substrate-free film of 6 cation layers cut parallel to (101̄0) from a wurtzite-type ZnO crystal (P63mc), 2×1 cell, bare by r²SCAN on r²SCAN+rVV10 geometries (remark: not checked against measurements) => surface energy σ (mean of both faces) 1.12 J m-2, E_rel (ref. bulk WZ, P63mc) 195.3 meV per cation, magnitude of the vacuum-level step across the film 0.01 eV
AlN (wurtzite), La content 25% of all cation sites, adjacent basal planes filled in turn by La, stress-free, Al36La12N48 cell, lowest unconstrained path found for polarization reversal in 48 formula units by HSE06 on r²SCAN+rVV10 geometries => calculated band gap E_g (at the transition state) 2.45 eV
biaxially strained (−3.0%) clean Ge(001)-(2×1), reaction BH3(g) → BH2* + H* (dissociative adsorption) at the two atoms of one dimer (bare Ge and bare Ge), 2.41 nm² cell by r²SCAN+rVV10 (remark: other bonds change too) => change in the product's energy relative to the separated reactants on including ZPE 0.06 eV
amorphous SiO2 with 4.1 OH per nm², reaction [C11H19O2]* + Ru(tmm)(CO)3 → [C11H19O2]Ru(tmm)(CO)2* + CO (Ru(tmm)(CO)3 = tricarbonyl(trimethylenemethane)ruthenium) at a full inhibitor layer of 2,2,6,6-tetramethyl-3,5-heptanedione (enol) (bound by Hthd + OH* → C11H19O2* + H2O; 1.4 per nm²), less one molecule per cell,, 1.45 nm² cell, gas at 10 Pa by transition-state theory on r²SCAN+rVV10 (remark: not checked against measurements; from a constrained structure, not a true saddle; one patch of a glass that a learned potential made; the final products' energy is unknown; the slab has a lower form; with estimated vibrations) => log10(net TOF / s⁻¹) at 150 °C, without competing reactions -42.5, log10(net TOF / s⁻¹) at 250 °C, without competing reactions -34.7, log10(net TOF / s⁻¹) at 350 °C, without competing reactions -29.3
low-density amorphous structure of InGaZnO₄ at 5.24 grams per cubic centimetre, O atom (neighbours Ga at 1.91 Å (which has 4 O), In at 2.14 Å (5 O), In at 2.25 Å (6 O), In at 2.38 Å (5 O); 2.7 Å from the defect) at an O vacancy holding one H (charge +1; as H on metal; the missing O was bonded to 2 In and 1 Ga; nearest metals Ga at 1.8 Å, In at 2.3 Å, In at 2.4 Å, Ga at 3.3 Å and In at 3.4 Å) by r²SCAN ΔSCF (remark: not checked against measurements; a learned potential made the glass; without the cell's charged background, about 0.2 eV higher per unit of positive charge) => ΔBE(O 1s) relative to the O mean in the defect-free film 0.17 eV
Si2N2O (Cmc21), C on N's site next to C on N's site, charge +2, C1 symmetry, local vibrational mode: the 2nd highest of 2, mainly a stretch of Si-C, in a phonon gap by HSE06 at r²SCAN's lattice (remark: its lab check passed, but had no case like this; the structure may be metastable in r2SCAN; may lie within the host's longitudinal optical band) => harmonic wavenumber 798 cm^-1
fluorinated monoclinic HfO2(001), with 7.6 bridging F per nm², etch step *HfF2 + *O + HF(g) + HF(g) → *HfF2-F + *O-H + HF(g) (HF splitting its H-F bond over HfF2 and O, with a second HF as the proton's relay), 1.06 nm² cell by ωB97M-V//r²SCAN+rVV10 (remark: not checked against measurements; the surface is metastable, as it has a lower form) => total binding energy of the two co-adsorbed molecules before reaction (negative if bound) -1.46 eV, net reaction energy including product desorption, relative to the separated reactants -1.66 eV, energy change from the separated reactants to the products as adsorbed, desorption not included -2.22 eV, energy of the desorbed gaseous product relative to its adsorbed state 0.56 eV
gaseous OsH⁺, quintet, cation of: osmium monohydride by ωB97X-D3(BJ) => Os Hirshfeld charge 0.96 e, H Hirshfeld charge 0.04 e, Hirshfeld spin population on the Os atom 3.99, Hirshfeld spin population on the H atom 0.01
one chlorine atom introduced into the amorphous Ru₅₀Ta₅₀ structure, mean over cells, without zero-point energy by r²SCAN (remark: not checked against measurements; a site's energy may be too low, if the glass itself settled; a learned potential made the glass) => incorporation energy per atom at the most stable site (Cl₂ gas reference) 0.74 eV
gas-phase reaction CoCl(CO)4 → CoCl(CO)3 + CO by a collision-limit estimate on CCSD(T)//PBE0-D3(BJ) (remark: not checked against measurements; a ground state's spin is unsure; a large T1 diagnostic; at the collision or kT/h limit) => upper limit of log10 k∞ (k∞ in s⁻¹) at 200 °C 13.0, upper limit of log10 k∞ (k∞ in s⁻¹) at 300 °C 13.1, upper limit of log10 k∞ (k∞ in s⁻¹) at 400 °C 13.1
Si₀.₅Ge₀.₅(100) with all dimers as OH–Si–Ge–H, alternating in orientation along the row, C atom (in C5H8O2; bonded to H and 2 C) of reacted acetylacetone (enol) (inserted into a surface Ge-Si bond), coverage 0.82 per nm² by r²SCAN ΔSCF on r²SCAN+rVV10 geometries (remark: not checked against measurements; one random arrangement of the alloy; other products may be lower) => C 1s binding energy shift relative to C bonded to H and 2 C in gas-phase acetylacetone -1.61 eV, initial-state part of the C 1s shift (relative to C bonded to H and 2 C in gaseous Hacac) 0.12 eV, final-state (screening) part of the C 1s shift (relative to C bonded to H and 2 C in gaseous Hacac) -1.73 eV
Mo at the Σ11 (113)[11̄0] STGB of Cu (fcc), substituting for Cu, 1.18 solute atoms per nm² by r²SCAN + Landauer transport (remark: this method missed its lab check on pure metals' clean boundaries; what a magnetic solute adds depends strongly on the functional; the functionals differ on the solute's moment; may not be converged) => AR_↑ 0.750 fΩ m², spin-down specific resistance 0.772 fΩ m²
clean Ir(111), C atom (bonded to 3 H and O) of intact adsorbed SiMe3(OMe), coverage 0.98 per nm² by PBEsol ΔSCF on r²SCAN+rVV10 geometries (remark: its lab check passed, but had no case like this) => C 1s XPS peak position on a Fermi-referenced binding-energy scale calibrated with one measured line 285.48 eV
single In atom on freestanding h-BN monolayer with a 21.8° tilt grain boundary of pentagon-heptagon (5-7) pairs containing N-N bonds, where it lands from above, in a periodic sheet of 96 atoms by HSE06+rVV10 on r²SCAN+rVV10 geometries (remark: the cell has a second, opposite boundary) => absolute HOMO level on the vacuum scale, atom side -5.80 eV, LUMO level, with the atom-side vacuum level as zero -2.97 eV
p(2×2)-reconstructed Si(100) (initially bare, buckled dimers) after an uptake of 10.2 Cl atoms nm⁻², one impact of a neutral 25 eV Ar atom, incident along the normal, on a line that passes 1.95 Å from Cl 1.1 Å below the top and 1.75 Å from Si 4.3 Å below the top, slab at 0 K by r²SCAN+rVV10 on r²SCAN geometries (remark: not checked against measurements; a longer run might end differently; one trajectory, not a mean) => energy of the relaxed post-impact slab and all outgoing species at rest, relative to the initial slab plus the isolated projectile 0.77 eV
monoclinic (P21/c) Hf0.5Zr0.5O2 with La on 6.25% of the cation sites and compensating vacancies on 1.56% of the O sites, clamped to the polar phase's (001) plane at 0% biaxial strain, in its own lowest orientation, one quasi-random Hf15Zr15La2O63 cell by PBEsol (remark: not checked against measurements) => ε_r^S (static, mean) 20.1, static ε_zz at fixed strain, z along the film normal, the long axis along z and the twofold axis normal to z 17.0, mean optical dielectric constant 5.14, smallest principal static relative permittivity, strain-clamped 16.7, intermediate principal low-frequency dielectric constant at constant strain, ionic plus electronic 21.5, largest eigenvalue of the static dielectric tensor at fixed strain 22.2
net deposition reaction NbF₅ (g) + 13⁄4 SiH₄ (g) -> NbSi₂ (s) + 5⁄4 SiF₄ (g) + 13⁄2 H₂ (g) by ωB97M-V with measured sublimation enthalpies and rev-vdW-DF2's formation energy of the solid (remark: this method missed its lab check) => enthalpy change of the reaction at 298 K -4.86 eV
gas-phase electron-impact dissociative ionization SiHFI + e⁻ → H⁺ + SiFI + 2e⁻ by r²SCAN-D4//ωB97X-D3(BJ) (remark: not checked against measurements) => thermochemical threshold at 0 K 15.76 eV
gaseous CrO2I2⁺, doublet, rearranged, cation of: diiododioxochromium by ωB97X-D3(BJ) => Cr Hirshfeld charge 0.67 e, Hirshfeld (stockholder) charge of each O atom -0.24 e, Hirshfeld (stockholder) charge of each I atom 0.41 e, Hirshfeld spin population on the Cr atom 1.08, Hirshfeld spin population per O atom -0.05, Hirshfeld spin population per I atom 0.01
amorphous-phase Ga₂O₃, O atom (bonded to 3 Ga; 2.94 Å from the defect) at an O vacancy holding one H (charge -1; as H on metal; the missing O was bonded to 3 Ga; nearest metals Ga at 1.5 Å, Ga at 1.7 Å, Ga at 2.2 Å, Ga at 2.9 Å and Ga at 3.4 Å) by r²SCAN (remark: not checked against measurements; a learned potential made the glass; metals trap two of the electrons, and in HSE06 such forms are almost never as stable as charge +1; includes a lasting rearrangement of the glass; without the cell's charged background, about 0.2 eV higher per unit of positive charge; with the core hole its sign may differ) => O 1s BE shift (initial state only) vs. mean O BE of the defect-free film -0.37 eV, initial-state O 1s core-level binding energy shift relative to the same atom in the defect-free structure -0.27 eV
amorphous Al₂O₃ with 7.2 OH/nm², tetrakis(dimethylamido)hafnium adsorbed on a full inhibitor layer of acetylacetone (enol) (bound by Hacac + OH* → C5H7O2* + H2O; 3.6 per nm²), 1.11 nm² cell by r²SCAN+rVV10 (remark: not checked against measurements; includes a rearrangement of the surface; one patch of a glass that a learned potential made; the slab has a lower form) => energy of molecular adsorption, with negative values meaning bound -0.73 eV
one Ta atom on free-standing pristine monolayer GaSe by r²SCAN+rVV10 (remark: not checked against measurements; the highest hop lies on one face, not in the crossing; a lower state that displaces an atom of the sheet isn't counted) => out-of-plane migration barrier through the layer, starting at the deepest site 3.22 eV
pristine NiAl(110), surface Ni atom (bonded to 6 Al and 4 Ni, and to Si and I of the adsorbate; level with the adsorbate-free surface's top heavy atom; one of 2 alike) beside intact adsorbed SiH2I2, coverage 1.08 per nm² by PBEsol ΔSCF on r²SCAN+rVV10 geometries (remark: its lab check passed, but had no case like this; partly dissociated, with a bond stretched by over 18%) => Ni 2p3/2 XPS peak position on a Fermi-referenced binding-energy scale calibrated with one measured line 853.04 eV, Ni 2p3/2 binding energy shift relative to the substrate peak 0.17 eV
layered hexagonal Al₀.₆₇Sc₀.₃₃N (layers constrained to be planar) co-doped with 8.33% Be on the cation sublattice and 8.33% O on the anion sublattice, stress-free, one quasi-random Al28Sc16Be4N44O4 cell by r²SCAN+rVV10 (remark: not checked against measurements) => energy above the wurtzite phase 91.1 meV per formula unit
a-InGaZnO (In:Ga:Zn = 2:1:1), O atom (bonded to 3 In; 3.97 Å from the defect) at interstitial H (charge -1; as a hydroxyl; nearest metals In at 2.5 Å, Zn at 2.5 Å, In at 2.6 Å, In at 2.6 Å and Zn at 2.7 Å) by LAK on r²SCAN geometries (remark: such values missed their lab check; a learned potential made the glass; metals trap two of the electrons, and in HSE06 such forms are almost never as stable as charge +1; the sign means little, as η is near 1) => ¹⁷O QCC (C_Q) 3.59 MHz
wurtzite-structure AlN containing 4.17 at.% boron and 4.17 at.% gadolinium relative to total cations, stress-free, one quasi-random Al44B2Gd2N48 cell by HSE06 => clamped static relative permittivity perpendicular to the c axis 8.45, static dielectric tensor component ε_33 at fixed strain 9.75
the reaction C2H4* → 2 CH2* on Sc/Si-terminated ScSi(010) (axes c < a < b) by optB88-vdW//rev-vdW-DF2 (remark: the same calculation in rev-vdW-DF2 missed its lab check; the program warned about an electronic state) => forward barrier E_a,fwd, referenced to the adsorbed reactant 1.89 eV, transition-state energy relative to the gas-phase reactant 0.93 eV
sphalerite-structure GaN:(Mg,Zr) with 8.33 at.% Mg and 8.33 at.% Zr relative to all cations, stress-free, one quasi-random Ga40Mg4Zr4N48 cell by r²SCAN (remark: not checked against measurements) => energy above the wurtzite phase 20.1 meV per formula unit
MgO (Fm-3m), interstitial H next to interstitial H, in its lowest form at each charge by DD-r²SCAN (remark: the pair may not be bound; not checked against measurements) => relaxation volume (charge state -2, electron reservoir at the VBM) 23.0 Å3, trace of the relaxation volume tensor for q = -2, E_F at the CBM 2.3 Å3, (dE_f/dε_∥)_min over orientations, (001) biaxial strain, tension positive, q = -2, E_F = E_VBM -433 meV/%, (dE_f/dε_∥)_max over orientations, (001) biaxial strain, tension positive, q = -2, E_F = E_VBM -330 meV/%, minimum ∂E_form/∂ε over orientations, uniaxial tension along [110] with lateral relaxation, charge state -2, Fermi level at E_v -206 meV/%, max. dE_f/dε over orientations (uniaxial stress ∥ [110], tensile ε > 0, q = -2, E_F = E_VBM) -155 meV/%
adsorbed SiCl₄ on 4H-SiC(0001):OH with every surface Si site bearing one OH, coverage 1.02 per nm², intact by r²SCAN+rVV10 (remark: an idealized termination) => surface distortion energy 0.00 eV, adsorbate distortion energy 0.00 eV, interaction term of the adsorption energy, with adsorbate and surface in their deformed geometries -0.38 eV, change in nonlocal dispersion energy on adsorption -0.28 eV, ΔE_ZPE on adsorption 0.01 eV, maximum adsorbate vibrational wavenumber (harmonic approximation) 615 cm^-1
exchange reaction C₄H₆O₆ + [Ge(OH)₅]⁻ ⇌ H₂O + [Ge(C₄H₄O₆)(OH)₃(H₂O)]⁻ in aq. solution, ligand, in any protonation state: L-tartrate by PBE0-D3(BJ)/SMD//B3LYP-D4 with 12 explicit outer waters (remark: not checked against measurements, and ωB97M-V/SMD's mean absolute error on binding constants is 1.8 log units) => base-10 logarithm of the equilibrium constant at 25 °C 12.0
wurtzite AlN doped with 33.3% Sc on the cation sites, (0001) film at 0% biaxial strain, one quasi-random Al32Sc16N48 cell by r²SCAN+rVV10 => effective coordination number of Al 4.0, mean Al bond length 1.907 Å, effective coordination number of Sc 4.0, mean Sc bond length 2.074 Å, effective coordination number of N 3.8, mean N bond length 1.945 Å